C6HN2OS4 (#43) by r2SCAN+rVV10 -> net magnetization 0.07 μ_B/atom
CeB2C (R-3m) by r2SCAN -> net magnetization 0.00 μ_B/atom
PbEuCu2F8 (I422) by r2SCAN -> net magnetization 0.42 μ_B/atom
Nb3WSe8 (#8) by r2SCAN+rVV10 -> net magnetization 0.08 μ_B/atom